Calculated properties

PET-OMat-S (machine-learned potential) gives Al2AsBi in P3m1 a polycrystalline shear modulus in the Voigt-Reuss-Hill approximation of 24.18 GPa, a Hill Young's modulus EH of 62.06 GPa, a c11 of 81.19 GPa, a c12 of 32.08 GPa, a c13 of 27.36 GPa and a c33 of 93.91 GPa.